First-principles data

Formula; Case; Theory; TS Ru···O distance (bond cleavage) [Å]; Modulus of the imaginary harmonic frequency of the transition structure on a rigid slab [1/cm]; net Bader charge of the adsorbate at the transition state [e]; Zero-point energy correction to the forward activation energy [eV]
reaction RuO(cymene)* → Ru(cymene)* + O* on Ru(10-11); cymene: p-cymene; rev-vdW-DF2; 2.48; 266; -1.12; -0.03